Simulation summary

the Boltzmann equation for a metal (r2SCAN, scaled by Ziman's formula, with PBEsol's spin-orbit correction) predicts that ScHfZrN3 (space group Imm2) (spin-orbit: if heavy) has a phonon-limited resistivity at 77 K by Ziman's formula of 0.98 μΩ cm.
the Boltzmann equation for a metal (r2SCAN, scaled by Ziman's formula, with PBEsol's spin-orbit correction) gives Pd2Au3 (space group C2/m) (spin-orbit: if heavy) a phonon-limited resistivity at 77 K by Ziman's formula of 0.55 μΩ cm.
the Boltzmann equation for a metal (r2SCAN, scaled by Ziman's formula, with PBEsol's spin-orbit correction) gives Li4Pd3Pt (space group P-6m2) (spin-orbit: if heavy) a phonon-limited resistivity at 77 K by Ziman's formula of 0.61 μΩ cm.
the Boltzmann equation for a metal (r2SCAN, scaled by Ziman's formula, with PBEsol's spin-orbit correction) gives ScHf2N3 (space group P-3m1) (spin-orbit: if heavy) a phonon-limited resistivity at 77 K by Ziman's formula of 1.58 μΩ cm.
the Boltzmann equation for a metal (r2SCAN, scaled by Ziman's formula, with PBEsol's spin-orbit correction) predicts that Ta3Re (space group P4/mmm) (spin-orbit: if heavy) has a phonon-limited resistivity at 77 K by Ziman's formula of 1.32 μΩ cm.
the Boltzmann equation for a metal (r2SCAN, scaled by Ziman's formula, with PBEsol's spin-orbit correction) gives TiW2Tc (space group Pmma) (spin-orbit: if heavy) a phonon-limited resistivity at 77 K by Ziman's formula of 0.87 μΩ cm.
the Boltzmann equation for a metal (r2SCAN, scaled by Ziman's formula, with PBEsol's spin-orbit correction) gives HfSiSe (space group P4/nmm) (spin-orbit: if heavy) a phonon-limited resistivity at 77 K by Ziman's formula of 2.21 μΩ cm.
the Boltzmann equation for a metal (r2SCAN, scaled by Ziman's formula, with PBEsol's spin-orbit correction) gives Sc2HfB6 (space group R-3m) (spin-orbit: if heavy) a phonon-limited resistivity at 77 K by Ziman's formula of 0.35 μΩ cm.
the Boltzmann equation for a metal (r2SCAN, scaled by Ziman's formula, with PBEsol's spin-orbit correction) gives Li5Pd4Pt (space group P4/m) a phonon-limited resistivity at 77 K by Ziman's formula of 0.98 μΩ cm.
the Boltzmann equation for a metal (r2SCAN, scaled by Ziman's formula, with PBEsol's spin-orbit correction) gives Ba3BiO (space group Pm-3m) a phonon-limited resistivity at 77 K by Ziman's formula of 9.42 μΩ cm.
the Boltzmann equation for a metal (r2SCAN, scaled by Ziman's formula, with PBEsol's spin-orbit correction) predicts that ScHfTiB6 (space group P-6m2) (spin-orbit: if heavy) has a phonon-limited resistivity at 77 K by Ziman's formula of 0.30 μΩ cm.
the Boltzmann equation for a metal (r2SCAN, scaled by Ziman's formula, with PBEsol's spin-orbit correction) gives TaBe3 (space group R-3m) (spin-orbit: if heavy) a phonon-limited resistivity at 77 K by Ziman's formula of 2.00 μΩ cm.